Computed values

With r2SCAN, we obtain for Hf on Al's site in rhombohedral LaAlO3 (R-3c) a r_min(Hf–O), charge state q = +1 of 2.01 Å and an off-center distance of the Hf dopant, charge state +1 of 0.00 Å.